{"formula": "Sr3AlSb3", "sg": "Cmce", "xc": "DFT-r2SCAN", "ε_elec from r2SCAN": 9.01}
{"formula": "Nb2MgBa3O9", "sg": "P-3m1, No. 164", "xc": "DFT-r2SCAN", "ε_elec from r2SCAN": 4.49}
{"formula": "InTeS", "sg": "P21/c, No. 14", "xc": "DFT-r2SCAN", "ε_elec from r2SCAN": 11.01}
{"formula": "PtSe", "sg": "P42/mmc", "xc": "DFT-r2SCAN", "ε_elec from r2SCAN": 14.23}
{"formula": "AlAgTe2", "sg": "I-42d, No. 122", "xc": "DFT-r2SCAN", "ε_elec from r2SCAN": 7.58}
{"formula": "ordered Hg0.125Cd0.875Te", "sg": "F-43m, No. 216", "xc": "DFT-r2SCAN", "ε_elec from r2SCAN": 8.12}
{"formula": "AgZn2AlO4", "sg": "I-42m", "xc": "DFT-r2SCAN", "ε_elec from r2SCAN": 4.17}
{"formula": "GaLiSe2", "sg": "Pna21, No. 33", "xc": "DFT-r2SCAN", "ε_elec from r2SCAN": 5.30}
{"formula": "BiYTe3", "sg": "P21/m, No. 11", "xc": "DFT-r2SCAN", "ε_elec from r2SCAN": 10.56}
{"formula": "Ga2SnTe", "sg": "I-42d", "xc": "DFT-r2SCAN", "ε_elec from r2SCAN": 16.76}
{"formula": "TlO2H", "sg": "Pmn21, No. 31", "xc": "DFT-r2SCAN", "ε_elec from r2SCAN": 6.19}
{"formula": "TiGeO4", "sg": "P-421m, No. 113", "xc": "DFT-r2SCAN", "ε_elec from r2SCAN": 5.54}
{"formula": "VTl3O4", "sg": "Imm2, No. 44", "xc": "DFT-r2SCAN", "ε_elec from r2SCAN": 5.49}
{"formula": "Ta2ThO7", "sg": "C2/m, No. 12", "xc": "DFT-r2SCAN", "ε_elec from r2SCAN": 4.98}
{"formula": "AgIn2AsTe2", "sg": "I-4m2", "xc": "DFT-r2SCAN", "ε_elec from r2SCAN": 12.26}
{"formula": "GaHg2AgS4", "sg": "I-42m, No. 121", "xc": "DFT-r2SCAN", "ε_elec from r2SCAN": 7.91}
{"formula": "Sn3BaS4", "sg": "Cm, No. 8", "xc": "DFT-r2SCAN", "ε_elec from r2SCAN": 9.32}
{"formula": "Ga3CuAs2Te2", "sg": "P-4m2, No. 115", "xc": "DFT-r2SCAN", "ε_elec from r2SCAN": 12.24}
{"formula": "Sr2Sb2O7", "sg": "Imma", "xc": "DFT-r2SCAN", "ε_elec from r2SCAN": 3.69}
{"formula": "Hg2MgTe3", "sg": "Cc, No. 9", "xc": "DFT-r2SCAN", "ε_elec from r2SCAN": 9.28}
{"formula": "orthorhombic W3Y2O12", "xc": "DFT-r2SCAN", "ε_elec from r2SCAN": 2.63}
{"formula": "Er2Ge2O7", "sg": "Fd-3m, No. 227", "xc": "DFT-r2SCAN", "ε_elec from r2SCAN": 4.04}
{"formula": "SnBaK2Te4", "sg": "I-42m, No. 121", "xc": "DFT-r2SCAN", "ε_elec from r2SCAN": 6.28}
{"formula": "X2-Sc2SiO5", "xc": "DFT-r2SCAN", "ε_elec from r2SCAN": 3.62}